Calculated properties

A Cl atom occupying an Al lattice site in Al5Mo in R-3c (Al 12c site) was studied in r²SCAN + defect scattering theory (remark: not checked against measurements), where its residual resistivity in the dilute limit (averaged over directions) equals 39.9 μΩ cm per at.%, its residual resistivity in the dilute limit (along a) equals 40.9 μΩ cm per at.% and its residual resistivity in the dilute limit (along c) equals 38.0 μΩ cm per at.%.
an isolated slab with 6 metal-atom layers built from bulk ferroelectric Pca21 ZrO2 in the (011) orientation (P along c, 1 F⁻ adsorbed on the P+ surface and 1 F substituting for O on the P− surface per 38 Å²) was studied in one-shot HSE06 on r²SCAN+rVV10 orbitals and geometries (remark: not checked against measurements; the k-mesh can miss a band edge), where its electron affinity (from the bulk band edge, polarization's positive face) equals 3.60 eV and its electron affinity (from the bulk band edge, polarization's negative face) equals 1.74 eV.
SiGe (F-43m) with Pb on 6.25% of the Si sites (1.5×10²¹ cm⁻³) (ordered alloy, periodic array of neutral dopants, at the undoped r2SCAN lattice, no spin-orbit coupling) was studied in DFT-r2SCAN (remark: not checked against measurements), where its energy of the conduction valley at L relative to the band edge (undoped host) equals 0.421 eV and its change on doping in the energy of the conduction valley at L relative to the band edge equals 0.000 eV.
Within r²SCAN+rVV10, the etch step (*Ge)2(*SiH)SiF + HF(g) + H2O(g) → (*Ge)(*SiH)SiF2 + *GeH + H2O(g) (HF breaking the Si-Ge back bond, with H2O as the proton's relay; Ge in place of two of the site's Si neighbours) on Si(100)-(2×1), with one H on each dimer atom (1.18 nm² cell) (remark: this method missed its lab check on barriers; a higher saddle may lie on the way; the saddle covers only a later part of the step) is found to have an activation barrier (from the adsorbed state) of 1.02 eV and a transition-state energy (relative to the separated reactants) of 0.12 eV.
Within HSE06 on r²SCAN+rVV10 geometries, a bilayer of α-In2Se3-type In2S3 (fourfold side down) in AbBcA CbBaC stacking (stacking order: bottom → top, anions: uppercase) (remark: not checked against measurements; a layer's own planes slip at some shifts, so it may keep its form only by symmetry) is found to have a valence band maximum relative to the vacuum above (at 0.25 of the way from Γ to M) of -7.746 eV, a share of the valence band maximum on layer 1 from the bottom of 0.00 %, a share of the valence band maximum on layer 2 from the bottom of 100 %, a conduction band minimum relative to the vacuum above (at Γ) of -7.311 eV, a share of the conduction band minimum on layer 1 from the bottom of 97 % and a share of the conduction band minimum on layer 2 from the bottom of 3 %.
One HF molecule in organosilicate glass (SiCOH) in porous form (methyl:Si = 2:3, cell formula Si27C18O45H54) (at rest in the lowest-energy site of one cell, centered 2.54 Å from the nearest atom of the pristine glass, shortest contact H–O 1.69 Å) was studied in r²SCAN+rVV10 (remark: the glass is a bond-switching model), where its harmonic wavenumber of the guest with the glass held still (highest mode) equals 3550 cm-1, its harmonic wavenumber of the guest with the glass held still (2nd highest mode) equals 730 cm-1, its harmonic wavenumber of the guest with the glass held still (3rd highest mode) equals 680 cm-1, its harmonic wavenumber of the guest with the glass held still (4th highest mode) equals 180 cm-1, its harmonic wavenumber of the guest with the glass held still (5th highest mode) equals 70 cm-1 and its harmonic wavenumber of the guest with the glass held still (6th highest mode) equals 40 cm-1.
The vacancy–vacancy complex (V_Ga–V_N) in wurtzite GaN in P6_3mc, #186 (μ_tot(q = +3) = 1 μB, μ_tot(q = +2) = 2 μB) was studied in HISS (remark: the spin is unsure; may be a broken-symmetry spin state; such values missed their lab check), where its vertical emission energy if radiative (electron capture at charge +3) equals 2.73 eV and its vertical photoionization energy (hole release from charge +3) equals 1.33 eV.
Within transition-state theory on optB88-vdW//r²SCAN+rVV10, H2 adsorbed on a full inhibitor layer of HCOOH (bound by HCOOH + OH* → CHO2* + H2O; 4.5 per nm²) on amorphous Al2O3 with 7.2 OH per nm² (1.11 nm² cell) (remark: r2SCAN+rVV10 missed its lab check on layers' densities and losses; one patch of a glass that a learned potential made; the slab has a lower form) is found to have a log10 of the rate constant of molecular desorption in s⁻¹ (150 °C) of 12.5, a log10 of the rate constant of molecular desorption in s⁻¹ (250 °C) of 12.6, a log10 of the rate constant of molecular desorption in s⁻¹ (350 °C) of 12.7 and a log10 of the rate constant of molecular desorption in s⁻¹ (450 °C) of 12.7.
The reaction SiH2Cl2(g) + H* → SiH2Cl* + HCl(g) (exchange with a surface group; the two bonds swap partners) at a surface Si atom at a step's edge on H-saturated 4H-SiC(000-1) with single-bilayer steps (2.62 nm² simulation cell) was studied in ωB97M-V//r²SCAN+rVV10 with a CCSD(T) cluster correction (remark: not checked against measurements; a higher saddle may lie on the way), where its activation barrier (from the adsorbed state) equals 2.86 eV, its transition-state energy (relative to the separated reactants) equals 2.43 eV, its reverse barrier (from the adsorbed products) equals 1.79 eV and its overall barrier (largest rise from any state to a later one, desorption included) equals 2.86 eV.
The reaction [C2H3O2]* + Hf(MeCp)2Me(OMe) → Me* + [C2H3O2]Hf(MeCp)2(OMe)* (Hf(MeCp)2Me(OMe) = methoxo(methyl)bis(methylcyclopentadienyl)hafnium) at a full inhibitor layer of acetic acid (bound by AcOH → C2H3O2* + ½ H2; 7.6 per nm²) on bare Ru(0001) (1.57 nm² cell) was studied in optB88-vdW//r²SCAN+rVV10 (remark: not checked against measurements; from a constrained structure, not a true saddle), where its transition-state energy (relative to the separated reactants) equals 3.95 eV and its activation barrier (from the adsorbed state) equals 4.75 eV.
the gas-phase reaction AlH2(NEt2) → AlH2 + NEt2 was studied in PBE0-D3(BJ), where its Al-N distance to the leaving ligand in the reactant equals 1.772 Å, its total Wiberg-Mayer bond order to the leaving ligand equals 0.99, its relaxed force constant of the bond that breaks equals 388 N/m, its Bader charge on the leaving ligand in the reactant equals -0.78 e and its electronic dissociation energy to unrelaxed fragments equals 405 kJ/mol.
A Si atom (bonded to 4 O at 1.57 to 1.77 Å; 2.5 Å from the defect's centre; 5.3 Å into the amorphous SiO2 from the interface) at a Si dangling bond (backed by three O) (charge +1; 3.4 Å into the amorphous SiO2 from the interface) in a stack of (001)Si/SiO2 structure was studied in r²SCAN ΔSCF on HSE06 geometries (remark: atoms' shifts narrowly missed their lab check; one small model of the interface; a final state kept from drawing electrons into an empty level; the frozen core made Si's shifts 12% too large in test molecules; includes this model's interface dipole), where its core-level Si 2p binding-energy shift (relative to the mean line inside the Si without the defect) equals 6.10 eV.